Computed values

α-cristobalite SiO2(101) with 4.9 single silanols per nm², band of the antisymmetric C-H stretch of CH3 bonded to O (6 modes per cell) at the reacting site after the step Hf-O-H* + Ti(OMe)4 → Hf-O-Ti(OMe)3* + MeOH (earlier: HfCl4 binds at O-H and loses Cl as HCl, then H2O replaces the grafted group's Cl with OH, releasing HCl (three times)), 1.6 nm² cell | r²SCAN+rVV10 (remark: such values missed their lab check in r2SCAN+rVV10; the product may have lower forms) | min. harmonic freq. in the band 3059 cm⁻¹ | harmonic vibrational frequency of the band's highest mode 3099 cm⁻¹